DFT results

Within r2SCAN+rVV10, the Sc$_{4}$RuCo(100) surface in No. 97 (6.3 Å film) is found to have an average DOS within approximately ±0.2 eV of the Fermi level of 0.917 states/eV per atom.

Ti$_{3}$Nb$_{2}$Al$_{2}$C$_{3}$ in No. 160 was studied in PET-MAD-S 1.6 (machine-learned potential), where its c$_{44}$ equals 140.0 GPa and its ν$_{VRH}$ equals 0.196.

Within optB88-vdW, the (001) surface of SrLaSi3 in Cmcm (14.1 Å film) (remark: doubtful: it includes the strain energy of another functional's geometry) is found to have a γ$_{surf}$ of 0.78 J m⁻².

Within MEAM (force field), TiNi$_{8}$ in No. 139 is found to have a mean atomic volume of 11.4 Å3/atom.

As measured, AgGaSe2 (I-42d) has a formation enthalpy of -239.4 kJ/mol (298 K, EMF). Within PBEsol, orthorhombic silver selenogallate is found to have a formation enthalpy of -0.41 eV per atom.

A neutral gallium-on-tin antisite in La$_{5}$Ga$_{2}$Sn in No. 140 (32-atom cell, from the pure elements) was studied in r2SCAN+rVV10 (remark: doubtful: it includes the strain energy of another functional's geometry), where its formation energy equals 1.04 eV.

the Pd$_{4}$NiIn$_{5}$(101) surface in No. 123 (12.6 Å film) was studied in HSE06, where its calculated band gap E$_{g}$ equals 0.00 eV.

A neutral vacant nickel site (site 4 of 4) in Ni$_{9}$In$_{2}$Sb in No. 123 (48-atom cell, from the pure elements) was studied in PBEsol, where its formation energy equals 1.03 eV.

Within HSE06, the Ti$_{3}$Pd$_{4}$(101) surface in No. 139 (9.6 Å film) is found to have an average DOS within approximately ±0.2 eV of the Fermi level of 0.449 states/eV per atom.

SrAgO$_{2}$ in No. 12 was studied in SevenNet-l3i5 (machine-learned potential), where its arithmetic mean of the Voigt and Reuss shear moduli equals 30.27 GPa, its E$_{VRH}$ equals 80.12 GPa, its ν$_{VRH}$ equals 0.324, its v$_{L}$ (polycrystal) equals 4.435 km s⁻¹, its transverse acoustic velocity v$_{T}$ in polycrystalline form equals 2.265 km s⁻¹ and its elastic Debye temperature θ$_{D}$ equals 299.8 K.

MnAu$_{2}$Zn in No. 225 was studied in MS2, where its average DOS within approximately ±0.4 eV of the Fermi level equals 0.382 states/eV per atom, its DOS spin polarization near E$_{F}$ equals -25.72 % and its highest spin moment of any atom equals 3.877 μ_B.

Within r²SCAN, MnPdCo5Ni in Amm2 is found to have a net spin moment of 1.75 μB/atom.

Rh3Sn in P63/mmc was studied in MACE-MPA-0 (machine-learned potential), where its formation enthalpy equals -0.28 eV per atom.

The (101) surface of CsRh2As2 in I4/mmm (7.7 Å film) was studied in TM, where its average DOS within approximately ±0.2 eV of the Fermi level equals 0.726 states/eV per atom.

Within LDA, the (11-20) surface of Mg2Cd2S3Te in P3m1 (4.2 Å film) is found to have an E$_{vac}$ − E$_{CBM}$ of 3.39 eV.

Within mBEEF, tellurium-site antimony (next to 4 Hg) in Hg$_{4}$Zn$_{2}$Se$_{3}$Te$_{3}$ in No. 6 (1 in 6) (remark: doubtful: the moment doesn't fit the electron count, so bands are partly filled on this k-mesh) is found to have a net magnetic moment of the simulation cell (spin only) of 0.629 μ_B and a highest spin moment of any atom of 0.100 μ_B.

Within HISS+SOC, the CaMgAu$_{2}$(110) surface in No. 123 (12.1 Å film) (remark: doubtful) is found to have an average DOS within approximately ±0.2 eV of the Fermi level of 0.450 states/eV per atom.

Within HSE06, In2SnTe in I-42d is found to have a calculated largest eigenvalue gap in the neighborhood of the Fermi level of 0.244 eV and a calculated HOMO-LUMO gap of 0.244 eV.

Within PET-MAD-S 1.6 (machine-learned potential), the (10-10) surface of Nb2ZnAl3 in P63/mmc (8.9 Å film) is found to have a γ$_{surf}$ of 1.90 J m⁻².

Within r²SCAN, a neutral vacant gallium site (site 3 of 3) in InGa$_{2}$As$_{3}$ in No. 25 (24-atom cell, from the pure elements) (remark: doubtful) is found to have a formation energy of 3.48 eV.

Within MS1, VRuCoSi$_{3}$ in No. 160 is found to have an average DOS within approximately ±0.4 eV of the Fermi level of 0.551 states/eV per atom.

InGaSeTe in No. 156 was studied in rVV10 (remark: doubtful: it relaxed to a cell whose proportions differ from the given one's by over 8%), where its formation enthalpy equals -0.35 eV per atom.

Arsenic-site selenium (site 6 of 7) in Ga$_{5}$Al$_{3}$PAs$_{7}$ in No. 1 (1 in 14) was studied in r2SCAN+rVV10, where its calculated largest eigenvalue gap in the neighborhood of the Fermi level equals 1.476 eV and its calculated HOMO-LUMO gap equals 0.000 eV.

A neutral Si-on-Ge antisite (site 2 of 2) in Si4CGe3 in Pmm2 (32-atom cell, from the pure elements) was studied in MS0 (remark: doubtful: it includes the strain energy of another functional's geometry), where its formation energy equals -0.05 eV.